Q: What does r²SCAN-L give for the (010) Ga2NP surface in Cm (8.8 Å thick film) (remark: doubtful: it includes the strain energy of another functional's geometry)?
A: The E_surf is 0.6 J m-2.

Q: What does PBEsol give for the (001) PdNi4Cu4 surface in I4/mmm (5.3 Å thick film)?
A: The E_surf is 2.2 J m-2.

Task: estimate the BLYP result for the (100) FeRh2Co surface in I-4m2 (7.3 Å thick film) (remark: doubtful: it includes the strain energy of another functional's geometry).
Answer: E_surf 1.7 J m-2

Q: What does r2SCAN give for the (100) TiNbMo5 surface in Fmm2 (7.9 Å thick film)?
A: The E_surf is 3.1 J m-2.